First-principles data

* Ge$_3$SiC (space group Cm, No. 8): r²SCAN cell length a 12.03 Å, b-axis lattice constant 3.671 Å, unit cell dimension c 9.007 Å, β (conventional cell) 119.0 °
* W$_3$MoS$_2$Te$_6$ (space group Pmm2, No. 25), neutral sulfur-on-molybdenum antisite defect, 48-atom supercell, elemental reference states: rVV10 formation enthalpy 3.51 eV
* Sr$_2$Rh$_4$Sn$_3$Sb (space group P$\bar{4}$m2, No. 115): r2SCAN+SOC DOS near E$_F$ (about ±0.4 eV) 0.531 states/eV per atom
* Sc3Fe4Ge2Si2 (space group Immm), neutral Sc-on-Ge antisite, 33-atom cell: vdW-DF2 (remark: not the ground state) DOS near E$_F$ (about ±0.4 eV) 0.922 states/eV per atom, spin polarization near the Fermi level -30.95 %, net spin magnetisation per cell 15.91 μ_B, largest atomic spin magnetic moment 1.591 μ_B